Within r2SCAN+D3(BJ), ZB InP ([110] axis strained uniaxially by -1%) is found to have a calculated direct gap Eg,dir of 1.067 eV. Experimentally, unstrained InP (zincblende, F-43m) has a band gap of 1.34 eV (300 K, direct).